Computed values

At the MEAM (force field) level, B2 CoFe [Pm-3m] (-3.6% biaxial strain in the (001) plane, other dimensions held) shows a ΔE vs. the undeformed cell of 47.04 meV/atom and a mean in-plane stress σ∥ (positive = tensile) of -19.55 GPa.
At the PBE level, a freestanding sheet of Bi1 La1 O1 S2 (-1.6% biaxial strain in its plane) shows a ΔE vs. the undeformed cell of 6.393 meV/atom and a mean normal membrane stress (tension positive) of -3.797 N/m.
According to PBE+D4, tetragonal Ca1 In2 Si2 [P4mm] (+1.5% uniaxial strain along [001]) has a ΔE vs. the undeformed cell of 0.996 meV/atom and an applied uniaxial stress (σ > 0 for tension) of 0.826 GPa.
At the LDA level, monoclinic Na2CO3 (disodium carbonate) [C2/m] (-2.4% biaxial strain in the (001) plane) shows a ΔE vs. the undeformed cell of 5.487 meV/atom and a mean in-plane stress σ∥ (positive = tensile) of -3.487 GPa.